{"compound": "NH₂/NH-terminated β-Si₃N₄(0001) with 6.0 NH₂ nm⁻² and 6.0 NH nm⁻²", "system": "N atom (in H5N2Si; bonded to H, N and Si; accepting an H bond from N) of the adsorbed product of the step N-SiH2Cl* + N2H4 → N-SiH2(NHNH2)* + HCl (earlier: SiH2Cl2 binds at N-H and loses Cl as HCl), coverage 0.67 per nm²", "method": "PBEsol ΔSCF on r2SCAN+rVV10 geometries", "remark": "not checked against measurements; the product may have lower forms", "N 1s binding energy shift relative to N bonded to 2 H and N in gas-phase N₂H₄ [eV]": -2.44}
{"compound": "amorphous mixed oxide of indium, gallium and zinc in the atomic proportions 5:1:6", "system": "O atom (neighbours In at 2.02 Å (which has 5 O), In at 2.08 Å (5 O), In at 2.17 Å (6 O), In at 2.58 Å (6 O)), defect-free, quenched sample 6, 1 eV broadening, energy scale calibrated to ZnO's measured peak", "method": "r2SCAN with half a core hole", "remark": "such values missed their lab check; a learned potential made the glass", "O K-edge XANES onset energy at σ = 0.25 Mb [eV]": 531.13, "O K-edge XAS intensity-weighted average energy (IWAE, 528–548 eV) [eV]": 538.41, "energy of the 1st of 2 peaks in the oxygen K-edge X-ray absorption spectrum [eV]": 532.9, "energy of the 2nd of 2 maxima in the oxygen K-edge X-ray absorption spectrum [eV]": 539.7}
{"compound": "amorphous In-Zn oxide (In:Zn = 1:1)", "system": "O atom (bonded to 2 In and 2 Zn at 1.96 to 2.23 Å), defect-free, quenched sample 7", "method": "r2SCAN with semicore states", "remark": "such values missed their lab check; a learned potential made the glass", "C_Q(¹⁷O) [MHz]": 4.78}
{"compound": "clean Pt(111)", "system": "surface Pt atom (bonded to 9 Pt, and to N of the adsorbate; 0.1 Å above the adsorbate-free surface's top heavy atom; one of 3 alike) beside the adsorbed product of the step NH2* → NH* + H* (earlier: NH2 is adsorbed alone), coverage 0.94 per nm²", "method": "PBEsol ΔSCF on r2SCAN+rVV10 geometries", "remark": "the program warned about the relaxation's electronic state; the product may have lower forms", "Pt 4f7/2 binding energy (referenced to the Fermi level, calibrated to one measured line) [eV]": 71.35, "ΔEB(Pt 4f7/2) relative to the substrate line [eV]": 0.29}
{"compound": "otherwise H-passivated Ge(110) surface", "system": "reaction PH2* + H* → PH* + H2(g) (elimination from an adsorbed fragment; the group's H leaves with the other site's H) at two bonded surface atoms (Ge-PH2 and Ge-H), 1.36 nm² cell", "method": "transition-state theory on rev-vdW-DF2//r2SCAN+rVV10", "remark": "not checked against measurements", "log10(k/s⁻¹) at 300 °C": -0.8, "log10(k/s⁻¹) at 400 °C": 1.4, "log10(k/s⁻¹) at 500 °C": 3.1}
{"compound": "O(2×2)/Ru(0001) surface with hcp-site O at 1/4 ML coverage", "system": "surface Ru atom (bonded to O and 9 Ru, and to Cl of the adsorbate; 1.1 Å below the adsorbate-free surface's top heavy atom; one of 2 alike) beside intact adsorbed WCl5, coverage 0.99 per nm²", "method": "r2SCAN on r2SCAN+rVV10 geometries", "Q_Bader of Ru (ground state) [e]": 0.33, "final-state partial charge on Ru from Bader analysis, including the charge of the core hole [e]": 0.01}
{"compound": "AlTi₂N", "space_group": "P6₃/mmc, no. 194", "system": "K atom occupying a Ti lattice site", "method": "r²SCAN", "Bader charge on K [e]": 0.55, "K site moment, m(K) [μB]": 0, "relaxation volume ΔV_rel [Å³]": 15.7, "closest K-N contact [Å]": 2.56, "closest K-Al contact [Å]": 2.84, "closest K-Ti contact [Å]": 3.10}
{"compound": "amorphous-phase SnO₂", "system": "reaction Sn-O + NH3 → Sn-NH2 + H-O of one molecule with one Sn-O bond, at one 2.04 Å bond picked for a low product, with the attacked Sn bonded to 6 O, and the leaving O to 2 Sn at an angle of 141° to the bond", "method": "PBE0-D3(BJ) on r2SCAN+rVV10 geometries", "remark": "not checked against measurements; a learned potential made the glass; other bonds change too; the search is unsure in glasses with a metal", "energy of the unreacted molecule adjacent to the bond vs. the isolated molecule and guest-free glass [eV]": 0.08}
{"compound": "OH-terminated β-Ga₂O₃(010) with 5.8 terminal OH/nm² plus 5.8 bridging OH/nm²", "system": "reaction O-H* + Ga(NMe2)3 → O-Ga(NMe2)2* + HNMe2 (first ligand exchange), 1.37 nm² cell", "method": "RPBE//r2SCAN+rVV10", "remark": "r2SCAN+rVV10 missed its lab check on barriers; a higher saddle may lie on the way; other bonds change too; the saddle covers only a later part of the step; the saddle covers only part of the step", "reverse barrier from the adsorbed products [eV]": -0.05}
{"compound": "amorphous mixed oxide of indium, gallium and zinc in the atomic proportions 5:1:3", "system": "metal atom (of those within 4 Å) whose 1s level changes most at interstitial H (charge +1)", "method": "LAK on r2SCAN geometries", "remark": "such values missed their lab check; a learned potential made the glass; some sites aren't minima in HSE06; some sites include a lasting rearrangement of the glass", "average absolute value of e²qQ/h (C_Q) for ⁶⁷Zn at 8 such sites occupied by zinc [MHz]": 25.6, "8-site minimum of the magnitude of C_Q = eQV_zz/h for Zn-67 where the atom in question is Zn [MHz]": 17.4, "largest absolute ⁶⁷Zn NQCC (C_Q) of 8 sites with Zn in that position [MHz]": 47.0, "1σ dispersion in the magnitude of C_Q (e²qQ/h) for ⁶⁷Zn over 8 zinc sites [MHz]": 11.0}
{"compound": "α-Al2O3", "space_group": "R-3c", "system": "C on O's site next to Si on Al's site, charge -3", "method": "r²SCAN", "remark": "such values missed their lab check", "O 1s EB(defective) − EB(pristine) in the initial-state picture for an atom 3.6 Å from the defect centre [eV]": -1.59}
{"compound": "TaN(001)/amorphous HfO₂/TaN(001) with an excess of 4.8 O atoms nm⁻²", "system": "Hf atom (bonded to 5 O at 2.01 to 2.07 Å; bonded to the added O; 2.8 Å into the amorphous HfO2 from the electrode's outer plane) at O on N's site (0.9 Å outside the electrode's outer plane) in a stack", "method": "r²SCAN", "remark": "one small model of the interface; the stack has a lower, rebuilt form", "topological (Bader) charge of Hf in the ground state [e]": 2.70, "number of screening electrons drawn onto the core-hole atom in states within roughly 1 eV of the Fermi energy": 0.39}